1. NaCaYF6 (P3): PET-MAD-S 1.6 (machine-learned potential) bulk modulus 88 GPa
2. ordered GaAs$_{0.8}$Sb$_{0.2}$ (Imm2, no. 44): GFN1-xTB (tight binding) bulk modulus 56 GPa